First-principles data

[ωB97M-V/SMD//B3LYP-D4] W–O bond cleavage in WO₂(OH)-OWO₂OH (a cluster model of WO₃) by H₃PO₄ in aqueous solution, pathway with the entering group first bound to the metal, at 1 M etchant with 3 more explicit waters (remark: this method missed its lab check; the metal has fewer neighbors than in many solids, so may react far more easily than its film; the metal may hold too few waters; ωB97M-V's barriers on metals are below measured ones; forms with a further bridge, which can be much lower, were left out): gas-phase electronic energy component of the Gibbs free energy of activation at 25 °C = 160.8 kJ/mol, solvation part of ΔG_act (continuum model, T = 25 °C) = -112.4 kJ/mol, zero-point component ΔE_ZPE of the Gibbs activation energy at 25 °C = -1.4 kJ/mol, ΔH‡_thermal (25 °C, excl. ZPE) = -3.4 kJ/mol, -TΔS term in the Gibbs free energy barrier at 25 °C = 6.5 kJ/mol
[ωB97M-V/SMD//B3LYP-D4] Zn-O bond-breaking reaction between H₂SO₄ and Zn(OH)(H₂O)₂-OZn(OH)(H₂O)₂ in water (model cluster for oxides of In, Ga, Zn or Sn, including IGZO and ITO), extra explicit H2O: 3, etchant: 1 mol/L, preassociated, pathway: metal binds incoming ligand first (remark: this method missed its lab check; the metal has fewer neighbors than in many solids, so may react far more easily than its film; the metal may hold too few waters; ωB97M-V's barriers on metals are below measured ones; forms with a further bridge, which can be much lower, were left out): gas-phase electronic energy component of the Gibbs free energy of activation at 25 °C = -22.5 kJ/mol, solvation part of ΔG_act (continuum model, T = 25 °C) = 47.3 kJ/mol, zero-point component ΔE_ZPE of the Gibbs activation energy at 25 °C = 1.2 kJ/mol, ΔH‡_thermal (25 °C, excl. ZPE) = -6.3 kJ/mol, -TΔS term in the Gibbs free energy barrier at 25 °C = 13.1 kJ/mol
[ωB97M-V/SMD//B3LYP-D4] the aqueous cleavage of the Si-N bond of SiF3-NHSiF3 (a cluster model of silicon nitride) by HF with H3O⁺, 3 further explicit waters, etchant at 1 mol/L, its parts already together, associative path (remark: this method missed its lab check; rough, as its top isn't a saddle; ωB97M-V's Si-N barriers are far below those from measured etch rates): gas-phase electronic energy component of the Gibbs free energy of activation at 25 °C = -9.7 kJ/mol, solvation part of ΔG_act (continuum model, T = 25 °C) = -21.2 kJ/mol, zero-point component ΔE_ZPE of the Gibbs activation energy at 25 °C = 9.3 kJ/mol, ΔH‡_thermal (25 °C, excl. ZPE) = 4.8 kJ/mol, -TΔS term in the Gibbs free energy barrier at 25 °C = 45.5 kJ/mol
[ωB97M-V/SMD//B3LYP-D4] H₃PO₄-assisted hydrolysis of the Si–N bond in the silicon nitride cluster model SiF₃-NHSiF₃ in aqueous solution, microsolvated by 3 extra waters, 1 mol/L etchant, associative route (remark: this method missed its lab check; ωB97M-V's Si-N barriers are far below those from measured etch rates): gas-phase electronic energy component of the Gibbs free energy of activation at 25 °C = 19.4 kJ/mol, solvation part of ΔG_act (continuum model, T = 25 °C) = 36.1 kJ/mol, zero-point component ΔE_ZPE of the Gibbs activation energy at 25 °C = -8.3 kJ/mol, ΔH‡_thermal (25 °C, excl. ZPE) = -0.2 kJ/mol, -TΔS term in the Gibbs free energy barrier at 25 °C = -2.2 kJ/mol